First-principles data

Q: What does HSE06 give for an ultrathin sheet of WSeTe (P6₃mc) (2 layers thick)?
A: The calculated smallest direct gap is 1.412 eV.

Q: What does SevenNet-l3i5 (machine-learned potential) give for CoSnO3 (R32)?
A: The elastic constant C44 is 42.46 GPa.

Task: estimate the PBEsol result for the NbTiC₂ (101̄0) surface (R3̄m) (5.4 Å thick film).
Answer: density of states within about 0.2 eV of the Fermi level 0.620 states/eV per atom

Q: What does PBE give for a neutral C-site vacancy (VC) in TiHf₂CN₂ (P3̄m1) (24 atoms/cell)?
A: The density of states within about 0.4 eV of the Fermi level is 0.359 states/eV per atom.

Q: What does MACE-MPA-0 (machine-learned potential) give for a neutral B-site vacancy (VB) (site 1 of 3) in LaB₁₂Pb (P4/mmm) (28-atom cell, chemical potentials of the pure elements)?
A: The formation energy is 2.61 eV.

Measurements on ZrO2 (amorphous) find a mean surface energy of 0.7 J/m² (surface enthalpy, derived from experimental data).
Task: estimate the SevenNet-0 (machine-learned potential) result for the anatase-type zirconia (110) surface (7.1 Å thick film).
Answer: surface energy 1.55 J/m²

Task: estimate the PBE result for Pb₄O₂SeTe (P2/m).
Answer: mean distance from O to its 6 nearest neighbours 2.717 Å

Q: What does LAK give for ZnCd₂Mg₃Se₆ (Cm)?
A: The calculated widest gap near the Fermi level is 2.521 eV and the calculated gap between filled and empty levels is 2.521 eV.

Q: What does r2SCAN give for a sheet of SnBiSbTe4 (C2/m) (1 layer) (remark: doubtful: it includes the strain energy of another functional's geometry)?
A: The formation energy is -0.21 eV per atom.

Task: estimate the SevenNet-0 (machine-learned potential) result for In₆SbAs₂P₃ (P31m).
Answer: bulk modulus 45 GPa

Q: What does revPBE give for neutral interstitial Pt (Ptᵢ) in CaF2-type Ga₂Pt (Pt-rich limit, 24-atom supercell) (remark: doubtful: it includes the strain energy of another functional's geometry)?
A: The formation energy is 0.02 eV.

Q: What does r2SCAN give for the (001) surface of ThRu2B2 (Fddd) (7.5 Å film)?
A: The work function is 3.10 eV.

Q: What does EAM (force field) give for the Al₃Cu₂ (101) surface (I4/mmm) (10.9 Å thick film)?
A: The surface energy is 1.39 J/m².

Q: What does PBEsol give for the (100) surface of Sr2TiSnO6 (I4/m) (5.6 Å film)?
A: The ionization potential is 5.49 eV.

Task: estimate the revPBE result for LiF₂H (R3̄m).
Answer: calculated widest gap near the Fermi level 8.354 eV and calculated gap between filled and empty levels 8.354 eV

Q: What does HSE06@PBE give for an ultrathin sheet of In₂SeS (R3m) (layer number N = 1) (remark: doubtful)?
A: The electron affinity is 4.33 eV.